compound	case	functional	remark	N_gauche in the tails [per cell]	mean count of surface attachment bonds [per molecule]	bond length ⟨r(O_mol–La_surf)⟩ [Å]
pristine (0001) surface of hexagonal La₂O₃	ordered monolayer of the carboxylic acid C11H5F17O2 (R-COOH → RCOO* + H*, R = 1H,1H,2H,2H-perfluorodecyl, H* on a surface anion), 2.49 molecules/nm², 1 per cell	rev-vdW-DF2	includes a rearrangement of the surface	0	4	2.77